First-principles data

Calculations on an O atom (bonded to 1 In and 2 Ga; 3.01 Å from the defect) at interstitial H (charge -1; as a hydroxyl; nearest metals Zn at 2.5 Å, Ga at 2.8 Å, In at 2.9 Å, Zn at 3.0 Å and Ga at 3.1 Å) in amorphous InGaZnO4 quenched at 270 K/ps with HSE06 on r2SCAN geometries (remark: such values missed their lab check; a learned potential made the glass; metals trap two of the electrons, and in HSE06 such forms are almost never as stable as charge +1; includes a lasting rearrangement of the glass) yield a ¹⁷O QCC (C_Q) of 5.27 MHz.